First-principles data

rSCAN gives PbCdF4 (P4/mmm, no. 123) (at 10 GPa) a theoretical direct gap Eg,dir of 4.254 eV.

PBEsol gives Pt4NiHg (P4/mmm, no. 123) (remark: doubtful) a spin polarization P close to the Fermi level of -17.18 %, a magnetocrystalline anisotropy per atom (positive favours an easy axis over an easy plane) of -0.104 meV per atom and a magnetocrystalline anisotropy constant K (K > 0 for an easy axis) of -1.116 MJ/m³.

MACE-MPA-0 (machine-learned potential) gives LuSc5Se4P4 (P-1) an atomic volume of 23 Å³/atom.

LDA gives C10H4N2S2 (P-1, no. 2) (at 2 GPa) a theoretical direct gap Eg,dir of 1.916 eV.

PBEsol predicts that Rb2NaMnH6 (P-3m1) has a c44 of 4.44 GPa, a largest single-site spin moment (m_max) of 2.076 Bohr magnetons, a Poisson's ratio (Voigt–Reuss–Hill average) of 0.233, a polycrystalline longitudinal elastic wave velocity vl of 3.117 km/s, a S-wave velocity of the polycrystalline material of 1.840 km/s and a ΘD (elastic) of 235.2 K.

r²SCAN+D3(BJ) predicts that SnSSe (Pm, no. 6) has a mean distance d_avg of the 6 nearest atoms from the Sn site of 2.641 Å.

vdW-DF-cx predicts that Au4CuZnGa2 (P4/mmm) (on the lattice of Rh4CuZnGa2) has a N(E) within ~0.2 eV of EF of 0.214 states/eV per atom.

LDA gives CaAuAs (P-6m2, no. 187) a lowest ω_opt(Γ) (< 0 if imaginary) of -34.60 cm-1.

r²SCAN gives Cr3S4 (R-3) a lattice parameter a of 8.764 Å, a c of 10.17 Å, a volumetric mass density of 4.187 g/cc, an avg. NN distance rNN of 2.271 Å, a shortest Cr nearest-neighbour distance of 2.262 Å and a longest Cr–X distance (X = first-shell neighbor) of 2.977 Å. As measured, Cr3S4 (C2/m) has a density of 4.158 g/cm³ (x-ray).

PBEsol gives ZnAl2O4 (zinc aluminate) (Cmcm, no. 63) a formation enthalpy of -2.6 eV atom⁻¹. Experimentally, ZnAl2O4 (cubic, Fd-3m) has a formation enthalpy of -2071.1 kJ/mol (298 K).

HISS predicts that Co4Pt6Ni2CuAu3 (P1, no. 1) has a total magnetic moment per atom of 0.7 μB per atom.

MS2 gives Mg5TeSe4 (Immm) (remark: doubtful) a CBM effective mass of 0.29 m_0.

HSE06 gives Sr2MgH6 (P-3m1, no. 164) (-1% uniaxial strain along [11-20]) (remark: doubtful) a CBM effective mass of 0.40 m_0.

LDA gives Hf5Co (Cmmm, no. 65) a N(E) within ~0.2 eV of EF of 1.159 states/eV per atom.

LDA (VWN) gives In3S4 (P-43m, no. 215) a N(E) within ~0.2 eV of EF of 0.330 states/eV per atom.

BEEF-vdW gives α-lead dioxide (Pbcn, no. 60) (-2.4% uniaxial strain along [100], other dimensions held) a strain energy of 4.556 meV per atom and a uniaxial normal stress (compression negative) of -3.829 GPa.

r²SCAN+SOC gives Mg5Zn (Amm2, no. 38) a theoretical band-gap energy of 0.0 eV.

HSE06 predicts that Li2LaSbTe3S (Pm, no. 6) (remark: doubtful) has a CBM effective mass of 0.27 m_0.

r²SCAN gives CoNi3Si4 (R3, no. 146) (+1% biaxial strain in the (11-20) plane) a perpendicular strain ε⊥ along the (11-20) normal of -0.948 %.

r²SCAN+rVV10 gives SnPbCd2Br4I4 (P-1, no. 2) (+0.75% biaxial strain in the (100) plane) a CBM effective mass of 0.37 m_0.

r²SCAN gives Ag8Li (P-3m1) a volumetric mass density of 9.413 g/cc, an avg. NN distance rNN of 2.852 Å, a lattice parameter a of 2.906 Å, a c of 20.99 Å and a mean distance d_avg of the 12 nearest atoms from the Li site of 2.839 Å.

MS1 gives SrCu4Sn2 (I4/mcm, no. 140) a N(E) within ~0.4 eV of EF of 0.282 states/eV per atom.

r²SCAN-L predicts that Ba2MnWO6 (barium manganese tungstate) (Fm-3m, no. 225) (at 10 GPa) has a total magnetic moment per atom of 0.5 μB per atom.

GW (G₀W₀@PBE) gives AlN (aluminum nitride) (P6_3/mmc, no. 194) a theoretical band-gap energy of 3.4 eV. When AlN (phase not stated) is measured, the band gap is 6.2 eV (298 K, second group's measurement, ±0.1 eV, optical absorption).